r2SCAN gives a neutral missing Y atom (v(Y)) in a sheet of YI3 (supercell of 32 atoms) (remark: doubtful) an EA of 6.06 eV.